{"formula": "monoclinic intermetallic Lu2Co15Ru2", "sg": "#8", "xc": "r2SCAN", "bulk modulus B0 [GPa]": 174}
{"formula": "hexagonal Fe3Ge2Si", "sg": "#191", "xc": "r2SCAN", "bulk modulus B0 [GPa]": 122}
{"formula": "monoclinic manganese technetium fluoride MnTcF6", "sg": "#13", "xc": "r2SCAN+U", "bulk modulus B0 [GPa]": 22}
{"formula": "tetragonal lithium manganese silicide LiMnSi", "sg": "#129", "xc": "r2SCAN", "bulk modulus B0 [GPa]": 57}
{"formula": "monoclinic BeLi2GeO4", "sg": "#7", "xc": "r2SCAN+rVV10", "bulk modulus B0 [GPa]": 111}
{"formula": "hexagonal intermetallic CoPd3", "sg": "#187", "xc": "r2SCAN", "bulk modulus B0 [GPa]": 181}
{"formula": "Ba2Sn", "sg": "Fm-3m", "xc": "r2SCAN", "bulk modulus B0 [GPa]": 21}
{"formula": "MnO2", "sg": "Fd-3m", "observed": "MnO2 (pyrolusite, P42/mnm): bulk modulus 260 GPa (isothermal)", "xc": "r2SCAN+U", "bulk modulus B0 [GPa]": 112}
{"formula": "HfTi5N4", "sg": "C2/m", "xc": "r2SCAN", "bulk modulus B0 [GPa]": 216}
{"formula": "orthorhombic calcium iron silicide Ca2Fe3Si4", "sg": "#63", "xc": "r2SCAN", "bulk modulus B0 [GPa]": 93}
{"formula": "SmCu3Fe4O12", "sg": "Im-3", "xc": "r2SCAN+U", "bulk modulus B0 [GPa]": 210}
{"formula": "rhombohedral intermetallic YHfPt6", "sg": "#166", "xc": "r2SCAN", "bulk modulus B0 [GPa]": 213}
{"formula": "monoclinic palladium selenide Pd5Se2", "sg": "#15", "xc": "r2SCAN", "bulk modulus B0 [GPa]": 128}
{"formula": "rhombohedral MnCuLaSrO6", "sg": "#146", "xc": "r2SCAN+U", "bulk modulus B0 [GPa]": 171}
{"formula": "YCu3CrTc3O12", "sg": "R-3", "xc": "r2SCAN+U", "bulk modulus B0 [GPa]": 229}
{"formula": "CoNi2B3", "sg": "Cmcm", "xc": "r2SCAN", "bulk modulus B0 [GPa]": 286}